Computed values

Ga9Sb7Se9 in P3m1
functional: r2SCAN+D4
ρ_calc: 5.13 g/cc
E_hull (compound itself excluded from the hull): 54 meV per atom
DOS(EF): 0.00 per eV per atom

ZnIn2GeN4 in Pc
functional: r2SCAN meta-GGA
ρ_calc: 6.60 g/cc
E_hull (compound itself excluded from the hull): 16 meV per atom
cohesive energy (E_coh): 3.86 eV/atom

Nb16Sn5C12 in P63/mmc
functional: r2SCAN+rVV10
ρ_calc: 8.15 g/cc
E_hull (compound itself excluded from the hull): 27 meV per atom
cohesive energy (E_coh): 7.19 eV/atom
DOS(EF): 0.41 per eV per atom

TlAgThS3 in Cmcm
functional: r2SCAN meta-GGA
ρ_calc: 6.76 g/cc
E_hull (compound itself excluded from the hull): -4 meV per atom
cohesive energy (E_coh): 4.61 eV/atom

KThPt4 in R-3m
functional: r2SCAN meta-GGA
ρ_calc: 14.55 g/cc
E_hull (compound itself excluded from the hull): 71 meV per atom
cohesive energy (E_coh): 5.70 eV/atom
DOS(EF): 0.65 per eV per atom

NaB5C in P4mm
functional: r2SCAN meta-GGA
ρ_calc: 2.21 g/cc
E_hull (compound itself excluded from the hull): 11 meV per atom
cohesive energy (E_coh): 5.85 eV/atom

Na2TeO4 in Pbcn
functional: revTPSS
ρ_calc: 4.22 g/cc
expt.: density = 4.28 g/cm³ (orthorhombic, measured density)

Ca2RhCu3 in R-3m
functional: r2SCAN meta-GGA
ρ_calc: 6.15 g/cc
E_hull (compound itself excluded from the hull): -23 meV per atom
cohesive energy (E_coh): 3.81 eV/atom
DOS(EF): 0.32 per eV per atom